DFT-HSE06 predicts that MgNb2O4 (space group Pnnm) has a static permittivity of 11.6. DFT-r2SCAN predicts that CaGaC3 (space group R-3m) has a bulk modulus of 115 GPa.